Computed values

crystal	symmetry	system	lab value	functional	E_form [eV/atom]
calcium telluride	P63/mmc, #194	-	CaTe (Fm-3m): formation enthalpy -63 kcal/mol	r2SCAN+rVV10	-1.75
sodium nickel nitride (Na2Ni2N)	P4/mmm, #123	-	-	r2SCAN	0.09
Eu2Pd3Ag14	R-3m	-	-	r2SCAN	-0.18
molybdenum tin antimonide (MoSnSb)	P4/mbm, #127	-	-	r2SCAN	0.08
lead manganese oxide (Pb2Mn5O12)	P-1, #2	-	-	r2SCAN+rVV10	-1.91
calcium silver silicide (Ca2AgSi3)	Fmmm, #69	-	-	r2SCAN	-0.52
scandium titanium nitride (ScTi3N4)	Cmmm, #65	-	-	r2SCAN	-2.00
scandium manganese boride (ScMnB4)	Pbam, #55	-	-	r2SCAN	-0.71
cubic lanthanum aluminate	Pm-3m, #221	-	La2Al2O6 (R-3c): formation enthalpy -3588 kJ/mol (298 K)	HSE06	-3.44
barium mercury telluride (BaHgTe2)	Pca21, #29	-	-	r2SCAN+rVV10	-1.11
CsSnCl3	Pnma	-	-	HSE06	-1.51
Cu2Ti3O7	P-1	-	-	r2SCANh	-2.63
cesium rhodium telluride (CsRh48Te8)	P4mm, #99	-	-	r2SCAN+rVV10	-0.09
Ti3GeSiN6	P21/m, #11	no spin	-	r2SCAN	-1.33
Ag4AuGa3S8O32	P-1, #2	-	-	r2SCAN	-1.30
lithium zinc titanium oxide (Li2ZnTi3O8)	P213, #198	-	-	PBEsol	-2.73